1. Si (Fd-3m), Re on Si's site at the 30° Shockley partial, Burgers vector 1/6⟨112⟩, line along ⟨110⟩, glide plane (111), core structure: glide set, with its core atoms paired along the line, one defect per 15.4 Å of line: DFT (r2SCAN) nearest-neighbour distance of Re in the bulk, charge state -1 2.34 Å, Löwdin charge of Re in the bulk, charge state -1 0.06 e